Computed values

compound, space group, functional, remark, magnetic moment [μB per atom]
AgLi4O3, Pmmm, DFT (r2SCAN), the magnetic order is undecided, 0.12
Al3B, Cmcm, DFT (r2SCAN), -, 0.00
Fe3MnN4, P-43m, DFT (r2SCAN), -, 0.10
Ni6Y3N, C2/m, DFT (r2SCAN), the magnetic order is undecided, 0.14